DFT results

reaction Pt(MeCp)(CH3)3(g) + CH3CH(CH3)OH(g) → Pt(s) + cyclo[C(CH2)CHCHCHCH](g) + CH3C(CH3)O(g) + 3 CH4(g) | r2SCAN+rVV10//rev-vdW-DF2 (remark: this method missed its lab check, putting depositions too far uphill) | E_elec(products) − E_elec(reactants) -1.10 eV | ΔG_rxn (200 °C, each gas at 1 bar) -3.26 eV | ΔG_rxn (300 °C, each gas at 1 bar) -3.65 eV | ΔG_rxn (400 °C, each gas at 1 bar) -4.04 eV
interstitially incorporated Ir in amorphous Ta₃N₅, charge state +2, E_F at midgap, averaged over the lowest-energy site of each cell | HSE06 on r2SCAN geometries (remark: not checked against measurements; a learned potential made the glass; charge or spin leaves the guest in some cells) | incorporation energy relative to an isolated Ir atom -6.65 eV
a Ga vacancy with added H near the interface of SiO2 on the polar faces of GaN, 3.3 Å into the GaN from interface 1, the Ga face, (0001), of GaN against SiO2 | DFT-HSE06 (remark: one site in one model; the defect moves or rebonds away from this site; an unsure charge correction; not checked against measurements) | H binding energy (positive if bound) relative to interstitial H 4.8 Å into GaN, Fermi level at the GaN VBM 1.26 eV
dimerized Si(100) (2×1) with a single F chemisorbed on every dimer atom, one impact of a neutral 25 eV Kr atom, incident along the surface normal, on a trajectory passing 1.31 Å from the Si atom 2.5 Å below the top and 0.63 Å from the Si atom 3.9 Å below the top, substrate at 0 K, depth measured down from the topmost host atom, negative above it | r2SCAN molecular dynamics (remark: one trajectory, not a mean) | ΔE_pot(t = 636.2 fs) 11.24 eV
ZrHfO₄ [Pc, #7], Y-for-Hf substitution paired with a H interstitial defect (Y_Hf–Hᵢ), polar orthorhombic phase, Hf and Zr in alternate (001) planes, charge +1, spin 1/2, about C1 symmetry, nucleus: Zr with 7 O at 2.06 to 2.24 Å, 2.16 Å from the atom with the most spin | DD-PBE0 on HSE06 geometries (remark: the isotropic part lacks core polarization) | ⁹¹Zr dipolar hyperfine term T (A∥ = a_iso + 2T) -0.57 MHz
amorphous In-Zn oxide (In:Zn = 5:1), O atom (bonded to 4 In; 3.51 Å from the defect) at an O vacancy with one H 3.4 Å away (charge -1; as H on metal; the missing O was bonded to 3 In and 1 Zn; the metals nearest to the vacant site are In at 1.7 Å, In at 2.0 Å, In at 2.4 Å, In at 2.5 Å and Zn at 3.7 Å) | LAK on r2SCAN geometries (remark: such values missed their lab check; a learned potential made the glass; the structure isn't a minimum in HSE06; it may ionize in a larger cell; metals trap two of the electrons, and in HSE06 such forms are almost never as stable as charge +1) | ¹⁷O quadrupolar coupling constant C_Q 2.56 MHz
pair of (001) TiN electrodes separated by amorphous HfO₂ and amorphous SiO₂ (stack enriched in O by 1.7 atoms/nm²), N atom (bonded to 6 Ti at 2.07 to 2.12 Å; 3.0 Å from the defect's centre; 2.1 Å into the electrode from the electrode's outer plane against the amorphous HfO2) at an N vacancy (4.2 Å into the electrode from the electrode's outer plane against the amorphous HfO2) in a stack | LAK ΔSCF on r2SCAN geometries (remark: atoms' shifts narrowly missed their lab check; one small model of the interface; the stack has a lower, rebuilt form) | N 1s core-level shift (CLS) referenced to the same atom in the defect-free cell 0.10 eV
interstitial H at the metastable form of the coincidence interface of Al-terminated θ-CuAl2(001) with Ta-terminated WC-type TaN(0001), one solute atom per 1.08 nm², matched at 3:15 surface cells, rotated by 15°, TaN strained by 0.1% and -3.7% | DFT-PBEsol (remark: the same calculation in r2SCAN missed its lab check; an idealized interface, with no sites tried inside the TaN; the clean interface may be only metastable; the fracture surfaces are metastable; the conductor would break within itself first) | change in Griffith work of interfacial separation per solute atom (Rice-Wang, negative if embrittling), solute on the CuAl₂ fracture surface -0.25 eV